Calculated properties

According to anisotropic Eliashberg theory in PBEsol, MgGa2 in P63/mmc, hexagonal has a superconducting transition temperature from anisotropic Eliashberg theory of 1.0 K.

According to r²SCAN, from the optical spectrum, NiAuAl4 in I41/amd, tetragonal has a Drude plasma energy ħω_p of 7.17 eV.

According to r2SCAN, SrCuGe3 in I4mm has an electrical resistivity of a square nanowire 8 nm wide at 300 K (r2SCAN) of 24.3 micro-ohm cm.

According to PBE, Zr4PdAl in I422, tetragonal has a net spin moment of 0.00 μB/atom.